First-principles data

According to HSE06 hybrid DFT, Li4MnGeO6 (space group C2) has a sizes of the largest moments within atomic spheres (Mn) of 2.64 μB. At the r2SCAN meta-GGA level, Ru3Ta2La (space group P4/mmm) shows an interband ε2 (0.5 eV) of 37, an interband ε2 (0.75 eV) of 24, an interband ε2 (1 eV) of 32, an interband ε2 (1.25 eV) of 27, an interband ε2 (1.5 eV) of 27 and an interband ε2 (2 eV) of 29. According to r2SCAN meta-GGA, Cu2Au2Zn3 (space group R-3m) has a plasma frequency of 8.76 eV, a rms Fermi velocity of 13.1 ×10⁵ m/s, a resistivity times mean free path of 8.45 ×10⁻¹⁶ Ω m², a lowest plasma frequency of 8.47 eV, a highest plasma frequency of 8.91 eV and a resistivity times mean free path along best axis of 8.09 ×10⁻¹⁶ Ω m². According to r²SCAN+rVV10, C21H30AgF6Sb (space group R3) has a gap slope with pressure of -113 meV/GPa, a calculated gap slope with log volume of 1.55 eV, a calculated least direct gap slope with log volume of 1.50 eV and a hydrostatic bulk modulus of 13.7 GPa.